Computed values

crystal, space group, case, theory, nearest-neighbor H-Ga distance (charge state +2) [Å], off-center displacement of H (charge state +2) [Å], nearest-neighbor H-Ga distance (charge state 0) [Å], off-center displacement of H (charge state 0) [Å]
wurtzite GaN, P63mc, H on N's site, DD-RSH-CAM, 2.07, 0.07, 1.65, 1.19